First-principles data

Calculations on gaseous GaMe(Me-amd)⁻ (singlet, anion of: (N,N'-dimethylacetamidinato)(methyl)gallium) with ωB97X-D3(BJ) yield a zero-point energy of 4.468 eV. With HSE06 ΔSCF, we obtain for an O atom (bonded to 2 Si at 1.63 Å with an angle of 162°; 0.9 Å into the Si from the interface) in a stack of SiO2/Si(001) structure after nitridation (remark: atoms' shifts narrowly missed their lab check; one small model of the interface; includes this model's interface dipole) an O 1s BE shift (reference: mean peak position inside the amorphous SiO2 film) of -1.20 eV. Calculations on O-vacancy defect near the interface of an amorphous HfO2 film on amorphous InGaZn4O7 (interface 1, depth 1.8 Å into a-InGaZn4O7, CN(Ga) = 1, CN(In) = 1, CN(Zn) = 2) with TASK (remark: one site in one model; shallow levels aren't counted; a lower structure may be missing) yield a thermodynamically stable charge state for all Fermi levels in the gap of amorphous InGaZn4O7 of 2 e. Calculations on Al-adsorbed RhAl(110) surface in the CsCl structure, 1 Al atom per cell (slab cell with in-plane area A = 100 Å^2) with r2SCAN yield a mean Al–Al bond distance between adsorbed atoms and the substrate of 2.84 Å and a mean Rh–Al bond distance across the interface between added atoms and substrate of 2.36 Å.